At the LDA (SIESTA, unrelaxed, basis: double-ζ polarised) level, a (10-13) grain boundary in Ru, second form, with its tight atom taken out, in a 3-fold cell shows a specific resistance of 0.5624 fΩ m². At the r²SCAN level, a (31-40) grain boundary in Ru with C at interstitial site 2 and vacancies at both the expanded site and the compressed site shows a segregation energy per defect of -1.35 eV, a boundary energy of 2.54 J/m², an excess volume of 0.747 Å and a specific resistance of 0.9985 fΩ m². According to CCSD(T) (PySCF, basis: jun-cc-pV(T+d)Z), the reaction in which AlBr inserts into the bond between H₃Si and GeH₃ has an insertion barrier of 116.89 kJ/mol and a singlet-triplet gap of the attacker of 274.22 kJ/mol. According to r²SCAN (our DFT code), oxygen on Pd(111) at +1% strain has a O adsorption energy at 1/4 ML of -1.54 eV and a change in work function at 1/4 ML of 0.55 eV. According to r²SCAN (VASP, relaxed), Se_Si at the a-Ti₀.₃₃Si₀.₆₇/Si contact (plane 1, site 1, 4 Si neighbours, sample 3) has a segregation energy from the bulk of -0.96 eV, a shift of the electron barrier of -0.444 eV and a volume added by the dopant of 6.36 Å³. At the PET-MAD (a learned potential) level, O/Os(0001) at +6.5% strain shows a O adsorption energy at 1/4 ML of -4.05 eV, a O adsorption energy from 1/4 to 1/2 ML of -3.45 eV, a O adsorption energy from 1/2 to 1 ML of -2.80 eV and a upright O vibration at 1/4 ML of 458 cm⁻¹. According to BEEF-vdW (Quantum ESPRESSO, free layers: 2, k points: 12, layers: 4), oxygen chemisorbed on a one-atom-thick nickel overlayer on the (111) face of copper has a O adsorption energy at 1/4 ML of -2.58 eV, a O adsorption energy from 1/4 to 1/2 ML of -1.53 eV, a O adsorption energy from 1/2 to 1 ML of -0.14 eV and a change in work function at 1/4 ML of 0.69 eV. At the r²SCAN (VASP, relaxed) level, In_Si at the a-Ni₀.₅₀(Si,Ge)0.50/Si₀.₅Ge₀.₅ contact (sample 3, plane 2, site 3, neighbors: 2 Ni, 2 Ge, 2 Si) shows a segregation energy from the bulk of -0.413 eV, a shift of the electron barrier of -0.0312 eV and a volume added by the dopant of 6.06 Å³.